First-principles data

[DFT-LDA] bronze-phase titanium dioxide, Zr(Ti) center (6-fold site), substitution level 1/12 (remark: doubtful: it includes the strain energy of another functional's geometry): substitution energy = -0.7 eV
[DFT (PBEsol)] TiZr2Mg2 (I4/mmm, No. 139): lowest optical phonon at the zone centre (negative if imaginary) = 97.94 cm⁻¹
[optB88-vdW] RhInF6 (C2/m, No. 12), sheet, N = 3 layers: electron affinity = 6.0 eV
[r2SCAN meta-GGA] CuAgSbS4 (Imma, No. 74), neutral Sb(Cu) center, 28 atoms per supercell, pure elements as reference: defect formation energy = 0.4 eV
[r2SCAN meta-GGA] In6NP4As (R3), neutral In vacancy (site 4 of 4), 24-atom cell, from the pure elements: defect formation energy = 4.7 eV
[PBEsol+SOC] Ni3PdPtFe5(110) slab (P4mm, No. 99), 3.7 Å slab: surface energy = 2.4 J/m²
[HSE06 hybrid DFT] FeSi-type RuSi (P213), Te substituting for Ru, 1 in 16 (remark: doubtful: it includes the strain energy of another functional's geometry): substitution energy = 6.5 eV
[r2SCAN meta-GGA] CuMnTi4 (P4/mmm, No. 123), Hf(Ti) center (13-fold site), substitution level 1/16: lattice constant a = 2.991 Å, lattice constant c = 10.07 Å, mean distance from the doped site to its 13 nearest neighbours = 2.844 Å, change in volume per atom = 1.435 %
[HSE06 hybrid DFT] SrPt2GaAl (I-4m2), Ir substituting for Pt, 1 in 10: density of states within about 0.4 eV of the Fermi level = 0.384 states/eV per atom
[SevenNet-0 (machine-learned potential)] In2WMoO8 (P-1, No. 2): bulk modulus = 161 GPa
[r2SCAN meta-GGA] Al5InN3As3 (Cm, No. 8), neutral Vac(As) center (site 1 of 3), 36 atoms per supercell, pure elements as reference: defect formation energy = 2.2 eV
[DFT (PBEsol)] Al2NiPt3 (C2/m, No. 12): density of states within about 0.4 eV of the Fermi level = 0.412 states/eV per atom
[r²SCAN+rVV10] InAlSe2 (Pnma): density = 4.595 g/cm³, mean distance to the nearest neighbour = 2.511 Å, lattice constant a = 8.114 Å, lattice constant b = 3.851 Å, lattice constant c = 13.87 Å, mean distance from Se to its nearest neighbour = 2.372 Å
[HSE06 hybrid DFT] MnSrSb2(101) slab (P4/nmm, No. 129), 4.1 Å slab (remark: not the ground state): net moment = 1.2 μB per atom
[HISS] α-ferrous sulfate (Cmcm, No. 63), neutral Vac(O) center (2-fold site), 36-atom supercell (remark: doubtful): calculated widest gap near the Fermi level = 5.132 eV
[SevenNet-0 (machine-learned potential)] SnMnMg (P4/nmm, No. 129), Zn(Mg) center, substitution level 1/8: substitution energy = 0.2 eV
[rVV10] gamma-PdCl2 (P21/c), sheet, 1 layer: cleavage energy = 0.3 J/m²
[DFT-LDA] Ir3Ru(111) slab (Pm-3m, No. 221), 8.8 Å slab: work function = 5.4 eV
[optB88-vdW] TiSi2-type Al2Ru, Na(Al) center, 3.12% Na doping: calculated gap between filled and empty levels = 0.000 eV
[SevenNet-0 (machine-learned potential)] aluminum diboride (P6/mmm, No. 191), Sn(Al) center, substitution level 1/8 (remark: doubtful: it relaxed to a cell whose proportions differ from the given one's by over 8%): substitution energy = 2.8 eV
[MACE-MPA-0 (machine-learned potential)] Ga2In4Sr3(010) slab (C2/m, No. 12), 4.9 Å slab: surface energy = 0.6 J/m²
[rev-vdW-DF2] silicon monotelluride (R-3m, No. 166), sheet, 1 monolayer: cleavage energy = 0.4 J/m²
[DFT (PBEsol)] Hf2La2O5Se2 (I4/mmm, No. 139): elastic constant C13 = 82.96 GPa, elastic constant C33 = 159.4 GPa, elastic constant C44 = 36.62 GPa, Poisson's ratio (Hill average) = 0.305, longitudinal speed of sound in a polycrystal = 5.137 km/s, transverse speed of sound in a polycrystal = 2.721 km/s
[PET-MAD-S 1.6 (machine-learned potential)] AlIn6As5Sb2 (P1, No. 1), neutral In(Sb) center (next to 1 Al and 3 In), 28 atoms per supercell, pure elements as reference: defect formation energy = 1.8 eV
[DFT (PBEsol)] Cu2MnRb2Te4(110) slab (C2/m, No. 12), 7.6 Å slab: net moment = 0.3 μB per atom
[vdW-DF-cx] Ga3Y(111) slab (Pm-3m, No. 221), 14.6 Å slab: work function = 4.1 eV
[r2SCAN meta-GGA] YTiSi2O7 (C2): largest spin moment on one atom = 0.773 μB
[DFT (PBEsol)] Au2Pt3, (0001) film, ≈12-Å-thick layer, film plane {111} in the underlying cubic frame, outermost Pt exchanged for Pd: density of states within about 0.2 eV of the Fermi level = 0.995 states/eV per atom
[LDA+U] CoTeI (C2/m, No. 12), sheet, 1 monolayer: electron affinity = 4.3 eV
[PET-OMat-S (machine-learned potential)] Mo3WSe6Te2 (P-6m2, No. 187), neutral Vac(Se) center (site 3 of 3), 36 atoms per supercell, pure elements as reference (remark: doubtful: it includes the strain energy of another functional's geometry): defect formation energy = 2.9 eV
[r²SCAN+rVV10] H3CdSI3 (P1, No. 1), sheet, 1 monolayer (remark: doubtful): ionization potential = 6.1 eV
[r2SCAN meta-GGA] Y2Cs2S3Te (P3m1, No. 156), neutral Vac(S) center (site 1 of 3), 32 atoms per supercell, pure elements as reference: defect formation energy = 5.3 eV